Computed values

aqueous [Pd(C3H2O4)2]²⁻, square planar, singlet, ligand bound by 4 carboxyl O; ligand, in any protonation state: malonate; B3LYP-D4/C-PCM with 12 explicit outer waters; Pd–O(ligand carboxyl) bond distance (mean) 2.017 Å; hydrogen-bond number N_HB (donor: solute, acceptor: outer waters) 0.00; number of solute–outer water hydrogen bonds with the solute as acceptor 11